DFT results

HSEsol gives AlGeP [P3m1] a calculated lowest direct bandgap of 1.772 eV.

HISS gives In3GaPAs3 [P3m1] a calculated lowest direct bandgap of 0.831 eV.

HISS predicts that a (110)-oriented thortveitite-type Ca2As2O7 surface (11.1 Å thick layer) (remark: doubtful: the cells may differ in a second way, such as a distortion that only some of them made, so their differences needn't come from the stated change) has a calculated lowest direct bandgap of 6.686 eV.

HSE06+D3 predicts that a two-dimensional crystal of HfPt2S2Se4 [C2/m] (2-layer) (remark: doubtful: the cells may differ in a second way, such as a distortion that only some of them made, so their differences needn't come from the stated change) has a calculated lowest direct bandgap of 1.920 eV.

sX-LDA gives a two-dimensional crystal of ZnTeMoO6 [P2_12_12] (1-layer slab) a calculated lowest direct bandgap of 4.284 eV.

HSEsol+SOC predicts that a (100)-oriented BaAl2S4 surface [I422] (7.7 Å thick layer) has a calculated lowest direct bandgap of 4.458 eV. Measurements on bulk BaAl2S4 (cubic, Pa-3) find a band gap of 4.1 eV.

rev-vdW-DF2 predicts that a sheet of Ti2Sn3S4Se6 [Cm] (2 layers) has a calculated lowest direct bandgap of 0.455 eV.

HSE06 gives the (100) surface of Li2MgTiO4 [I-4m2] (10.1 Å film) a calculated lowest direct bandgap of 3.736 eV.